transition-state theory with Eckart tunneling on CCSD(T)//ωB97X-D3(BJ) gives the reaction of SiHCl₂I with HI to form SiHClI₂ and HCl in the gas phase (remark: the same calculation in ωB97M-V missed its lab check on rates; its basis overbinds saddles with such heavy atoms, so the barrier is probably too low) a decadic logarithm of the reaction rate constant in cm³ per molecule per second at 100 °C in the high-pressure limit of -37.3, a decadic logarithm of the reaction rate constant in cm³ per molecule per second at 200 °C in the high-pressure limit of -32.2, a decadic logarithm of the reaction rate constant in cm³ per molecule per second at 300 °C in the high-pressure limit of -28.9 and a decadic logarithm of the reaction rate constant in cm³ per molecule per second at 400 °C in the high-pressure limit of -26.6.

transition-state theory with Eckart tunneling on ωB97M-V//ωB97X-D3(BJ) gives gas-phase ligand exchange between TiBr₄ and In(CH₃)₃ to form Ti(CH₃)Br₃ and In(CH₃)₂Br (remark: not checked against measurements; part of the path wasn't followed, so the barrier may be higher) a decadic logarithm of the reaction rate constant in cm³ per molecule per second at 100 °C in the high-pressure limit of -16.8, a decadic logarithm of the reaction rate constant in cm³ per molecule per second at 200 °C in the high-pressure limit of -16.5, a decadic logarithm of the reaction rate constant in cm³ per molecule per second at 300 °C in the high-pressure limit of -16.2 and a decadic logarithm of the reaction rate constant in cm³ per molecule per second at 400 °C in the high-pressure limit of -16.0.

transition-state theory with Eckart tunneling on ωB97M-V//ωB97X-D3(BJ) gives the gas-phase protolysis Al(CH3)(OH)Cl + H2O → Al(OH)2Cl + CH4 (remark: this method missed its lab check on rates) a decadic logarithm of the reaction rate constant in cm³ per molecule per second at 100 °C in the high-pressure limit of -13.5, a decadic logarithm of the reaction rate constant in cm³ per molecule per second at 200 °C in the high-pressure limit of -13.5, a decadic logarithm of the reaction rate constant in cm³ per molecule per second at 300 °C in the high-pressure limit of -13.5 and a decadic logarithm of the reaction rate constant in cm³ per molecule per second at 400 °C in the high-pressure limit of -13.4.

transition-state theory with Eckart tunneling on r2SCAN-D4//ωB97X-D3(BJ) predicts that the reaction of SiHCl₃ with PH₃ to form PH₂SiCl₃ and H₂ in the gas phase (remark: the same calculation in ωB97M-V missed its lab check on rates) has a decadic logarithm of the reaction rate constant in cm³ per molecule per second at 100 °C in the high-pressure limit of -41.6, a decadic logarithm of the reaction rate constant in cm³ per molecule per second at 200 °C in the high-pressure limit of -35.9, a decadic logarithm of the reaction rate constant in cm³ per molecule per second at 300 °C in the high-pressure limit of -32.0 and a decadic logarithm of the reaction rate constant in cm³ per molecule per second at 400 °C in the high-pressure limit of -29.2.

transition-state theory with Eckart tunneling on PBE0-D3(BJ)//ωB97X-D3(BJ) gives the gas-phase protolysis TaH3Cp2 + PH3 → TaH2(PH2)Cp2 + H2 (remark: the same calculation in ωB97M-V missed its lab check on rates) a decadic logarithm of the reaction rate constant in cm³ per molecule per second at 100 °C in the high-pressure limit of -35.3, a decadic logarithm of the reaction rate constant in cm³ per molecule per second at 200 °C in the high-pressure limit of -30.5, a decadic logarithm of the reaction rate constant in cm³ per molecule per second at 300 °C in the high-pressure limit of -27.4 and a decadic logarithm of the reaction rate constant in cm³ per molecule per second at 400 °C in the high-pressure limit of -25.2.

transition-state theory with Eckart tunneling on PW6B95-D3(BJ)//ωB97X-D3(BJ) gives the gas-phase oxidative addition Rh(C2H4)2(acac) + N2H4 → Rh(C2H4)2(acac)(NH2)2 (acac: acetylacetonate) (remark: the same calculation in ωB97M-V missed its lab check on rates; spin-contaminated; may be far slower at low pressure) a decadic logarithm of the reaction rate constant in cm³ per molecule per second at 100 °C in the high-pressure limit of -42.3, a decadic logarithm of the reaction rate constant in cm³ per molecule per second at 200 °C in the high-pressure limit of -36.3, a decadic logarithm of the reaction rate constant in cm³ per molecule per second at 300 °C in the high-pressure limit of -32.4 and a decadic logarithm of the reaction rate constant in cm³ per molecule per second at 400 °C in the high-pressure limit of -29.6.

transition-state theory with Eckart tunneling on PW6B95-D3(BJ)//ωB97X-D3(BJ) gives gas-phase ligand exchange between Ta(CH₃O)₅ and AlCl₃ to form Ta(CH₃O)₄Cl and Al(CH₃O)Cl₂ (remark: not checked against measurements; in ωB97M-V at 300 °C it's limited by collisions, so only an upper bound; overstated, as the saddle lies below the reactants; the pair may be trapped as a complex) a decadic logarithm of the reaction rate constant in cm³ per molecule per second at 100 °C in the high-pressure limit of -9.6, a decadic logarithm of the reaction rate constant in cm³ per molecule per second at 200 °C in the high-pressure limit of -9.6, a decadic logarithm of the reaction rate constant in cm³ per molecule per second at 300 °C in the high-pressure limit of -9.6 and a decadic logarithm of the reaction rate constant in cm³ per molecule per second at 400 °C in the high-pressure limit of -9.5.

transition-state theory with Eckart tunneling on PW6B95-D3(BJ)//ωB97X-D3(BJ) predicts that the gas-phase protolysis ScCp2Cl + CH3OH → Sc(CH3O)CpCl + CpH (remark: the same calculation in ωB97M-V missed its lab check on rates) has a decadic logarithm of the reaction rate constant in cm³ per molecule per second at 100 °C in the high-pressure limit of -19.8, a decadic logarithm of the reaction rate constant in cm³ per molecule per second at 200 °C in the high-pressure limit of -18.8, a decadic logarithm of the reaction rate constant in cm³ per molecule per second at 300 °C in the high-pressure limit of -18.1 and a decadic logarithm of the reaction rate constant in cm³ per molecule per second at 400 °C in the high-pressure limit of -17.6.

transition-state theory with Eckart tunneling on PW6B95-D3(BJ)//ωB97X-D3(BJ) predicts that the gas-phase ligand exchange Mo(CH2CHCH2)Cp(CO)2 + BCl3 → MoCpCl(CO)2 + BCl2CH2CHCH2 (remark: not checked against measurements) has a decadic logarithm of the reaction rate constant in cm³ per molecule per second at 100 °C in the high-pressure limit of -23.6, a decadic logarithm of the reaction rate constant in cm³ per molecule per second at 200 °C in the high-pressure limit of -21.9, a decadic logarithm of the reaction rate constant in cm³ per molecule per second at 300 °C in the high-pressure limit of -20.8 and a decadic logarithm of the reaction rate constant in cm³ per molecule per second at 400 °C in the high-pressure limit of -19.9.

transition-state theory with Eckart tunneling on r2SCAN-D4//ωB97X-D3(BJ) predicts that the insertion channel of the gas-phase SiF₂ + RhH(CO)₄ reaction leading to Rh(SiHF₂)(CO)₄ (remark: the same calculation in ωB97M-V missed its lab check on rates; may be far slower at low pressure) has a decadic logarithm of the reaction rate constant in cm³ per molecule per second at 100 °C in the high-pressure limit of -22.4, a decadic logarithm of the reaction rate constant in cm³ per molecule per second at 200 °C in the high-pressure limit of -20.8, a decadic logarithm of the reaction rate constant in cm³ per molecule per second at 300 °C in the high-pressure limit of -19.7 and a decadic logarithm of the reaction rate constant in cm³ per molecule per second at 400 °C in the high-pressure limit of -18.9.

transition-state theory with Eckart tunneling on ωB97M-V//ωB97X-D3(BJ) gives gas-phase ligand exchange between GeH₄ and TiCl₄ to form GeH₃Cl and TiHCl₃ (remark: not checked against measurements) a decadic logarithm of the reaction rate constant in cm³ per molecule per second at 100 °C in the high-pressure limit of -33.0, a decadic logarithm of the reaction rate constant in cm³ per molecule per second at 200 °C in the high-pressure limit of -28.7, a decadic logarithm of the reaction rate constant in cm³ per molecule per second at 300 °C in the high-pressure limit of -25.9 and a decadic logarithm of the reaction rate constant in cm³ per molecule per second at 400 °C in the high-pressure limit of -23.9.

transition-state theory with Eckart tunneling on r2SCAN-D4//ωB97X-D3(BJ) gives the reaction of Sn(CH₃)(NH₂)₃ with NH₃ to form Sn(NH₂)₄ and CH₄ in the gas phase (remark: the same calculation in ωB97M-V missed its lab check on rates) a decadic logarithm of the reaction rate constant in cm³ per molecule per second at 100 °C in the high-pressure limit of -32.5, a decadic logarithm of the reaction rate constant in cm³ per molecule per second at 200 °C in the high-pressure limit of -28.8, a decadic logarithm of the reaction rate constant in cm³ per molecule per second at 300 °C in the high-pressure limit of -26.2 and a decadic logarithm of the reaction rate constant in cm³ per molecule per second at 400 °C in the high-pressure limit of -24.4.

transition-state theory with Eckart tunneling on r2SCAN-D4//ωB97X-D3(BJ) gives the gas-phase protolysis Rh(EtCp)(cod) + N2H4 → Rh(NH2NH)(cod) + EtCpH (EtCpH: 1-ethylcyclopentadiene, cod: 1,5-cyclooctadiene) (remark: the same calculation in ωB97M-V missed its lab check on rates) a decadic logarithm of the reaction rate constant in cm³ per molecule per second at 100 °C in the high-pressure limit of -28.2, a decadic logarithm of the reaction rate constant in cm³ per molecule per second at 200 °C in the high-pressure limit of -25.3, a decadic logarithm of the reaction rate constant in cm³ per molecule per second at 300 °C in the high-pressure limit of -23.4 and a decadic logarithm of the reaction rate constant in cm³ per molecule per second at 400 °C in the high-pressure limit of -22.1.

transition-state theory with Eckart tunneling on r2SCAN-D4//ωB97X-D3(BJ) predicts that gas-phase ligand exchange between SiHCl(CH₃)₂ and BH₃ to form SiH₂ClCH₃ and BH₂CH₃ (remark: not checked against measurements) has a decadic logarithm of the reaction rate constant in cm³ per molecule per second at 100 °C in the high-pressure limit of -19.6, a decadic logarithm of the reaction rate constant in cm³ per molecule per second at 200 °C in the high-pressure limit of -18.5, a decadic logarithm of the reaction rate constant in cm³ per molecule per second at 300 °C in the high-pressure limit of -17.7 and a decadic logarithm of the reaction rate constant in cm³ per molecule per second at 400 °C in the high-pressure limit of -17.2.

transition-state theory with Eckart tunneling on PBE0-D3(BJ)//ωB97X-D3(BJ) gives the reaction of MoOCl₃ with N₂H₄ to form MoO(NH₂NH)Cl₂ and HCl in the gas phase (remark: the same calculation in ωB97M-V missed its lab check on rates; overstated, as the saddle lies below the reactants) a decadic logarithm of the reaction rate constant in cm³ per molecule per second at 100 °C in the high-pressure limit of -10.7, a decadic logarithm of the reaction rate constant in cm³ per molecule per second at 200 °C in the high-pressure limit of -11.7, a decadic logarithm of the reaction rate constant in cm³ per molecule per second at 300 °C in the high-pressure limit of -12.3 and a decadic logarithm of the reaction rate constant in cm³ per molecule per second at 400 °C in the high-pressure limit of -12.7.

transition-state theory with Eckart tunneling on PW6B95-D3(BJ)//ωB97X-D3(BJ) predicts that the gas-phase protolysis Pt(acac)2 + (CH3)3CNH2 → Pt((CH3)3CNH)(acac) + Hacac (Hacac: acetylacetone (enol), acac: acetylacetonate) (remark: the same calculation in ωB97M-V missed its lab check on rates) has a decadic logarithm of the reaction rate constant in cm³ per molecule per second at 100 °C in the high-pressure limit of -27.8, a decadic logarithm of the reaction rate constant in cm³ per molecule per second at 200 °C in the high-pressure limit of -24.9, a decadic logarithm of the reaction rate constant in cm³ per molecule per second at 300 °C in the high-pressure limit of -23.3 and a decadic logarithm of the reaction rate constant in cm³ per molecule per second at 400 °C in the high-pressure limit of -22.1.

transition-state theory with Eckart tunneling on PBE0-D3(BJ)//ωB97X-D3(BJ) predicts that the gas-phase ligand exchange RhCl3 + Si(CH3)3(N(CH3)2) → Rh(N(CH3)2)Cl2 + SiCl(CH3)3 (remark: not checked against measurements; in ωB97M-V at 300 °C it's limited by collisions, so only an upper bound; a ground state's spin is unsure; needs a change of spin, so may be far slower; overstated, as the saddle lies below the reactants) has a log10 of the HPL rate coefficient (cm³ molecule⁻¹ s⁻¹) on the singlet PES at 100 °C of -9.6, a log10 of the HPL rate coefficient (cm³ molecule⁻¹ s⁻¹) on the singlet PES at 200 °C of -9.5, a log10 of the HPL rate coefficient (cm³ molecule⁻¹ s⁻¹) on the singlet PES at 300 °C of -9.6 and a log10 of the HPL rate coefficient (cm³ molecule⁻¹ s⁻¹) on the singlet PES at 400 °C of -10.1.

transition-state theory with Eckart tunneling on r2SCAN-D4//ωB97X-D3(BJ) gives the reaction of MoF₅ with N₂H₄ to form Mo(NH₂NH)F₄ and HF in the gas phase (remark: the same calculation in ωB97M-V missed its lab check on rates; overstated, as the saddle lies below the reactants) a decadic logarithm of the reaction rate constant in cm³ per molecule per second at 100 °C in the high-pressure limit of -9.4, a decadic logarithm of the reaction rate constant in cm³ per molecule per second at 200 °C in the high-pressure limit of -9.7, a decadic logarithm of the reaction rate constant in cm³ per molecule per second at 300 °C in the high-pressure limit of -10.5 and a decadic logarithm of the reaction rate constant in cm³ per molecule per second at 400 °C in the high-pressure limit of -11.1.

transition-state theory with Eckart tunneling on r2SCAN-D4//ωB97X-D3(BJ) predicts that the reaction of InCl₃ with HBr to form InBrCl₂ and HCl in the gas phase (remark: the same calculation in ωB97M-V missed its lab check on rates; overstated, as the saddle lies below the reactants) has a decadic logarithm of the reaction rate constant in cm³ per molecule per second at 100 °C in the high-pressure limit of -9.6, a decadic logarithm of the reaction rate constant in cm³ per molecule per second at 200 °C in the high-pressure limit of -9.8, a decadic logarithm of the reaction rate constant in cm³ per molecule per second at 300 °C in the high-pressure limit of -10.1 and a decadic logarithm of the reaction rate constant in cm³ per molecule per second at 400 °C in the high-pressure limit of -10.4.

transition-state theory with Eckart tunneling on ωB97M-V//ωB97X-D3(BJ) gives OsO₄ + CH₃OH → OsO₃(CH₃O)(OH) (addition, gas phase) (remark: not checked against measurements; may be far slower at low pressure) a decadic logarithm of the reaction rate constant in cm³ per molecule per second at 100 °C in the high-pressure limit of -27.8, a decadic logarithm of the reaction rate constant in cm³ per molecule per second at 200 °C in the high-pressure limit of -24.8, a decadic logarithm of the reaction rate constant in cm³ per molecule per second at 300 °C in the high-pressure limit of -22.9 and a decadic logarithm of the reaction rate constant in cm³ per molecule per second at 400 °C in the high-pressure limit of -21.4.

transition-state theory with Eckart tunneling on r2SCAN-D4//ωB97X-D3(BJ) gives the reaction of RhF₆ with CH₃OH to form Rh(CH₃O)F₅ and HF in the gas phase (remark: the same calculation in ωB97M-V missed its lab check on rates; in ωB97M-V at 300 °C it's limited by collisions, so only an upper bound; a structure keeps a stray imaginary mode; needs a change of spin, so may be far slower; overstated, as the saddle lies below the reactants) a lg(k/cm³ molecule⁻¹ s⁻¹) for reaction on the quartet spin surface at 100 °C and p → ∞ of -14.7, a lg(k/cm³ molecule⁻¹ s⁻¹) for reaction on the quartet spin surface at 200 °C and p → ∞ of -14.1, a lg(k/cm³ molecule⁻¹ s⁻¹) for reaction on the quartet spin surface at 300 °C and p → ∞ of -13.7 and a lg(k/cm³ molecule⁻¹ s⁻¹) for reaction on the quartet spin surface at 400 °C and p → ∞ of -13.4.

transition-state theory with Eckart tunneling on r2SCAN-D4//ωB97X-D3(BJ) predicts that the gas-phase ligand exchange Ti(N(CH3)2)3Cp + Zn(C2H5)2 → Ti(N(CH3)2)2(C2H5)Cp + Zn(N(CH3)2)(C2H5) (remark: not checked against measurements; part of the path wasn't followed, so the barrier may be higher) has a decadic logarithm of the reaction rate constant in cm³ per molecule per second at 100 °C in the high-pressure limit of -28.6, a decadic logarithm of the reaction rate constant in cm³ per molecule per second at 200 °C in the high-pressure limit of -26.2, a decadic logarithm of the reaction rate constant in cm³ per molecule per second at 300 °C in the high-pressure limit of -24.7 and a decadic logarithm of the reaction rate constant in cm³ per molecule per second at 400 °C in the high-pressure limit of -23.6.

transition-state theory with Eckart tunneling on ωB97M-V//ωB97X-D3(BJ) predicts that the gas-phase silylation MnCp2 + SiH4 → Mn(SiH3)Cp + CpH (remark: not checked against measurements; a ground state's spin is unsure) has a decadic logarithm of the reaction rate constant in cm³ per molecule per second at 100 °C in the high-pressure limit of -32.7, a decadic logarithm of the reaction rate constant in cm³ per molecule per second at 200 °C in the high-pressure limit of -28.5, a decadic logarithm of the reaction rate constant in cm³ per molecule per second at 300 °C in the high-pressure limit of -25.6 and a decadic logarithm of the reaction rate constant in cm³ per molecule per second at 400 °C in the high-pressure limit of -23.6.

transition-state theory with Eckart tunneling on PBE0-D3(BJ)//ωB97X-D3(BJ) gives the gas-phase ligand exchange WH2Cl4 + SiH4 → WH3Cl3 + SiH3Cl (remark: not checked against measurements; a lower saddle may exist) a decadic logarithm of the reaction rate constant in cm³ per molecule per second at 100 °C in the high-pressure limit of -17.5, a decadic logarithm of the reaction rate constant in cm³ per molecule per second at 200 °C in the high-pressure limit of -16.7, a decadic logarithm of the reaction rate constant in cm³ per molecule per second at 300 °C in the high-pressure limit of -16.2 and a decadic logarithm of the reaction rate constant in cm³ per molecule per second at 400 °C in the high-pressure limit of -15.9.